bare Cu(111) slab, reaction AlMe3 → AlMe2* + Me* (AlMe3 = trimethylaluminium) at a full inhibitor layer of acetic acid (bound by AcOH → C2H3O2* + ½ H2; 6.7 per nm²), surface cell area 1.48 nm², p = 10 Pa
functional: transition-state theory on optB88-vdW//r2SCAN+rVV10
remark: not checked against measurements; from a constrained structure, not a true saddle; the inhibitors move aside, over an unknown barrier; with estimated vibrations
Arrhenius activation energy for reaction from the adsorbed state (250 °C): 0.54 eV
log10 k_fwd (k_fwd in s⁻¹, adsorbed reactant) at 250 °C: 6.4
decadic logarithm of the reverse reaction rate constant, k in s⁻¹, at 250 °C: -3.2
log10 of the reactive uptake coefficient at 250 °C: -6.0

low-density amorphous InGaZnO4 (5.53 g/cm³), O atom (bonded to 1 In and 2 Ga; 3.08 Å from the defect) at interstitial H (charge +1; as a hydroxyl; nearest metals Zn at 2.5 Å, Ga at 2.5 Å, Zn at 2.5 Å, Ga at 2.7 Å and Zn at 3.0 Å)
functional: r2SCAN
remark: such values missed their lab check; a learned potential made the glass
¹⁷O C_Q: 5.49 MHz
η_Q: 0.46

clean Ge(001)-2x1, reaction SiH4(g) → SiH3* + H* (dissociative adsorption; SiH3 goes to the P atom and H to the Ge atom) at the two atoms of one dimer (bare Ge and bare P), cell cross-section 2.56 nm² parallel to the surface
functional: HSE06-D3(BJ)//r2SCAN+rVV10
remark: r2SCAN+rVV10 missed its lab check on barriers
reverse barrier: 1.48 eV

LaGa6 (P4/nbm), r2SCAN structure
functional: r2SCAN with spin–orbit coupling
product of bulk resistivity and electron mean free path for current along a, with constant mean free path: 23.5 ×10⁻¹⁶ Ω m²
c-axis ρ₀λ figure of merit in the constant-mean-free-path approximation: 56.4 ×10⁻¹⁶ Ω m²
ρ·λ (constant-MFP model, with ρ taken as 3/Tr σ): 29.2 ×10⁻¹⁶ Ω m²

gas-phase dissociative electron attachment e⁻ + BCl(OEt) → BCl⁻ + OEt
functional: ωB97M-V//ωB97X-D3(BJ)
remark: not checked against measurements; a structure keeps a stray imaginary mode
reaction threshold energy from thermochemistry at 0 K: 4.12 eV

diamond-cubic Si (Fd-3m) with 3.12% of its atoms replaced by Te (1.5×10²¹ cm⁻³), neutral dopants in a periodic supercell, undoped r2SCAN lattice parameters, without SOC
functional: r2SCAN
remark: not checked against measurements
n/N_D: 2

SF6 adsorbed on TiN(111) whose next N layer is made up entirely of O, with one H per three O, attached to O, coverage 1.08 per nm², reacted: split into SF4 (unbound) and 2 × F (on Ti), 2 S-F bonds opened
functional: rev-vdW-DF2
remark: not checked against measurements; an idealized termination; other products may be lower
adsorption energy with surface reaction, referenced to the gas-phase molecule (exothermic negative): -4.01 eV

Ru(cyclo-CCH2CH2CHCHCH2CH2CH)(CO)3(ads) on Ru(0001)
functional: rev-vdW-DF2
remark: a ligand is bound by another atom than usual
longest C-O bond length in the adsorbate: 1.25 Å
length of the Ru–O bond in the adsorbed state: 2.29 Å

AsB (F-43m), under (111)[11-2] shear, all other stress components relaxed
functional: RPBE
τ_true at shear strain γ = 1.4%: 1.53 GPa
τ_true at shear strain γ = 3.5%: 3.73 GPa
τ_true at shear strain γ = 7%: 7.09 GPa
τ_true at shear strain γ = 10.5%: 10.0 GPa
τ_true at shear strain γ = 14%: 12.4 GPa
τ_true at shear strain γ = 17.5%: 14.2 GPa

SiHI* dissociation to SiH* + I* on Si-terminated RhSi(011), a MnP-type structure indexed with b < a < c
functional: harmonic transition-state theory on optB88-vdW//rev-vdW-DF2
remark: the same calculation in rev-vdW-DF2 missed its lab check on barriers
log₁₀ of the forward rate constant k_f (s⁻¹) at 200 °C: 9.8
log₁₀ of the forward rate constant k_f (s⁻¹) at 300 °C: 10.4
log₁₀ of the forward rate constant k_f (s⁻¹) at 400 °C: 10.7
log10 of the reverse rate coefficient in s⁻¹ per surface site at 300 °C, for unit coverages of the reacting species: 10.6

the gas-phase dissociative ionization e⁻ + Mo(CO)2(CNMe) → Mo(CO)(CNMe) + CO⁺ + 2 e⁻, CNMe: methyl isocyanide
functional: CCSD(T)//ωB97X-D3(BJ)
remark: not checked against measurements; some of this molecule's thresholds have a large triples correction; a ground state's spin is unsure
reaction threshold energy from thermochemistry at 0 K: 16.50 eV

bare W(110), surface W atom (bonded to 10 W, and to O of the adsorbate; 0.1 Å above the adsorbate-free surface's top heavy atom; one of 2 alike) beside intact adsorbed CO2, coverage 0.88 per nm²
functional: PBEsol ΔSCF on r2SCAN+rVV10 geometries
remark: its lab check passed, but had no case like this; at best metastable, as a reacted form is lower
W 4f7/2 core-electron binding energy (CEBE) from E_F on a scale anchored to one measured line: 31.40 eV
W 4f7/2 binding energy shift relative to the substrate peak: 0.01 eV

HfN (Fm-3m), under (001)[110] shear, all other stress components relaxed
functional: PBEsol
remark: not checked against measurements
engineering shear strain at peak shear stress: 29.8 %

non-crystalline In–Ga–Zn oxide with [In]:[Ga]:[Zn] = 2:1:2, In atom (with a share of the trapped electrons; neighbours O at 2.16, 2.17, 2.21 and 2.25 Å; nearest metal Zn at 2.62 Å; 2.85 Å from the defect) at interstitial H (charge -1; as a hydroxyl; nearest metals Zn at 2.4 Å, Zn at 2.4 Å, Zn at 2.6 Å, In at 2.9 Å and In at 3.0 Å)
functional: HSE06 ΔSCF on r2SCAN geometries
remark: not checked against measurements; a learned potential made the glass; it may ionize in a larger cell; metals trap two of the electrons, and in HSE06 such forms are almost never as stable as charge +1; includes a lasting rearrangement of the glass; without the cell's charged background, about 0.2 eV higher per unit of positive charge
ΔBE(In 3d) relative to the In mean in the defect-free film: -0.94 eV

the reaction CH3NH* → CH3N* + H* on Si-terminated Mo3Si(110)
functional: RPBE//rev-vdW-DF2
remark: not checked against measurements
reaction energy E_rxn, non-interacting separate adsorbates: 0.48 eV

3C-CSi, nitrogen at an interstitial site, ground-state structure at each charge state q
functional: r2SCAN
remark: the spin is unsure; not checked against measurements
trace of the relaxation volume tensor for q = +1, E_F at the VBM: 10.6 Å³
relaxation volume (charge state +1, electron reservoir at the CBM): 10.2 Å³
lower bound over defect orientations of the formation energy change per unit tensile biaxial strain in the (001) plane, charge +1, Fermi level at VBM: -353 meV/%
(dE_f/dε_∥)_max over orientations, (001) biaxial strain, tension positive, q = +1, E_F = E_VBM: -39 meV/%
dE_f/dε for uniaxial stress ∥ [110] (ε > 0 in tension, q = +1, E_F = E_VBM, min. over orientations): -187 meV/%
upper limit over orientations of the formation energy vs. tensile strain slope, uniaxial stress along [110], charge +1, Fermi energy at the valence band edge: -7 meV/%